ωB97X-D3(BJ) gives the oxidative addition reaction Co(CO)3 + CH3CH2I → Co(C2H5)I(CO)3 in the gas phase (remark: the path may end in a higher isomer of the product) a Hirshfeld charge on the Co in the product of 0.03 e.
ωB97X-D3(BJ) predicts that the gas-phase reaction CoCp(CO) + Si(OH)(NH2)3 → CoH(OSi(NH2)3)Cp(CO) (second reactant: a molecular model of a silanol on nitride; surface modeled: silicon nitride) has a Hirshfeld charge on the Co in the product of 0.13 e.
ωB97X-D3(BJ) gives the gas-phase reaction CoCp(CO) + Si(OH)(CH3)(OSiH3)2 → CoH(OSi(CH3)(OSiH3)2)Cp(CO) (second reactant: a molecular model of a silanol beside a methyl; surface modeled: a low-k organosilicate) a Hirshfeld charge on the Co in the product of 0.13 e.